First-principles data

At the WC level, a 2D slab of Bi2S3 (+2% biaxial strain in its plane) shows a mh* (harmonic average over directions) of 1.022 m0.
According to PBE+rVV10L, ordered Sn0.5Si0.5O2 (F-43m) (remark: doubtful) has a mh* (harmonic average over directions) of 2.505 m0.
At the DFT-PBE level, CuInO2 (R-3m) (on the lattice of CuRhO2) (remark: doubtful) shows a mh* (harmonic average over directions) of 1.008 m0.
At the DFT-PBEsol level, In2GaAl2P5 (R3m) shows a mh* (harmonic average over directions) of 0.244 m0.
At the DFT-PBEsol level, M'-YTaO4 (+3% biaxial strain in the (100) plane, other dimensions held) shows a mh* (harmonic average over directions) of 2.101 m0, an E(ε) − E(0) of 20.45 meV per atom and a direction-averaged in-plane stress σip (positive for tension) of 8.511 GPa.
According to DFT-PBE, Sc2AgCuCl8 (P-4) (+4.5% biaxial strain in the (110) plane) (remark: doubtful) has a mh* (harmonic average over directions) of 7.888 m0.
At the GLLB-SC level, ScGa2AlN4 (P-42m) shows a mh* (harmonic average over directions) of 1.827 m0.
At the LAK level, InGaPAs (P-4m2) shows a mh* (harmonic average over directions) of 0.162 m0.
According to GLLB-SC, H2ZrTeO6 (R-3) (at 16 GPa) (remark: doubtful) has a mh* (harmonic average over directions) of 1.378 m0.
At the DFT (r2SCAN) level, Hf3Si3N8 (P31c) shows a mh* (harmonic average over directions) of 1.102 m0.
According to DFT-PBE, InGaAlP3 (Imm2) has a mh* (harmonic average over directions) of 0.229 m0 and a relative energy E_rel vs. the P3m1 (form 1) polymorph of -12.02 meV per atom.
At the BLYP level, MnTiO3 (R3c) (at 8 GPa) (remark: doubtful) shows a mh* (harmonic average over directions) of 4.591 m0.
At the DFT (r2SCAN) level, K3NaCr2O8 (P-3m1) (+1% uniaxial strain along [0001]) (remark: doubtful) shows a mh* (harmonic average over directions) of 4.017 m0.
According to optB88-vdW, Na4MoWO8 (F-43m) (-1.2% uniaxial strain along [110]) (remark: doubtful) has a mh* (harmonic average over directions) of 4.093 m0.
At the vdW-DF-C09 level, ordered CdS0.5Se0.5 (P3m1) shows a mh* (harmonic average over directions) of 0.302 m0.
According to rev-vdW-DF2, cubic RuO4 (at 0.5 GPa) has a mh* (harmonic average over directions) of 3.656 m0.
According to DFT-PBEsol, Si2CO6 (C222) (remark: doubtful) has a mh* (harmonic average over directions) of 2.381 m0.
According to TPSS, a 2D slab of CdInAlS4 has a mh* (harmonic average over directions) of 0.748 m0.
At the DFT (LDA) level, SnGeSi2O8 (P2/m) (+0.75% biaxial strain in the (001) plane) shows a mh* (harmonic average over directions) of 1.330 m0.
At the RPBE+D3 level, α-quartz SiO2 (remark: doubtful) shows a mh* (harmonic average over directions) of 3.341 m0.
At the DFT-PBEsol level, K2PbSnF6 (P4/mmm) shows a mh* (harmonic average over directions) of 0.262 m0.
At the WC level, a 2D slab of WMo3SSe7 (-2% biaxial strain in its plane) shows a mh* (harmonic average over directions) of 0.595 m0.
At the DFT-PBE level, InAlO3 (Cm) (remark: doubtful) shows a mh* (harmonic average over directions) of 3.237 m0.
At the r²SCAN+rVV10 level, LiCuCl2 (P4/mmm) shows a mh* (harmonic average over directions) of 0.940 m0.
At the DFT (r2SCAN) level, NaCuH2S2 (Pccm) (+1% biaxial strain in the (010) plane, other dimensions held) (remark: doubtful) shows a mh* (harmonic average over directions) of 1.728 m0.
According to WC, ordered GeSe0.4Te0.6 (R-3m) (remark: doubtful: the gap is so narrow that the bands may be inverted) has a mh* (harmonic average over directions) of 0.032 m0.
At the rVV10 level, Ge2Sc2Te5 (P-3m1) (+3% uniaxial strain along [1-100]) shows a mh* (harmonic average over directions) of 0.606 m0, an E(ε) − E(0) of 5.054 meV per atom and a σ (uniaxial, tension positive) of 1.801 GPa.
According to GLLB-SC, ordered Hf0.5Zr0.5O2 (Pc) has a mh* (harmonic average over directions) of 2.570 m0.
According to DFT-PBE, Hf3Zr2S10 (C2/m) (-1% uniaxial strain along [010]) has a mh* (harmonic average over directions) of 0.664 m0.
According to RPBE, NaLiNb2O6 (R3) has a mh* (harmonic average over directions) of 2.734 m0.
At the rev-vdW-DF2 level, Cd2ZnF6 (Immm) (remark: doubtful) shows a mh* (harmonic average over directions) of 3.211 m0.
At the AM05 level, Li4AsH (I41/a) shows a mh* (harmonic average over directions) of 0.999 m0.